Calculated properties

Q: What does DFT-r2SCAN give for the Si-C pair (Si_Hf–C_O) in monoclinic HfO2 [P2_1/c, no. 14] (global-minimum configuration found for each charge state) (remark: the supercell may bias an open shell's anisotropy; not checked against measurements)?
A: The lowest principal value of the force dipole tensor at defect charge q = +3, Fermi level at the top of the valence band (positive when it dilates the crystal) is -4.6 eV, the middle eigenvalue of the elastic dipole tensor, charge state +3, EF at the valence band maximum (positive for lattice expansion) is 0.9 eV and the largest principal elastic dipole component, q = +3, Fermi level referenced to and set at the VBM (positive sign for lattice dilation) is 8.0 eV.

Task: estimate the DFT-HSE06 result for the F-F pair (F_i–F_C) in 4H-SiC (global-minimum configuration found for each charge state) (remark: not checked against measurements).
Answer: P_min (q = 0), lowest principal value of the elastic dipole tensor Pij (P > 0 for expansion) 14.7 eV, second-largest principal component of the elastic dipole tensor for charge state 0 (positive if the defect expands the lattice) 15.7 eV and highest principal component of the elastic dipole tensor, P_max (charge state 0, positive for expansion of the host) 21.1 eV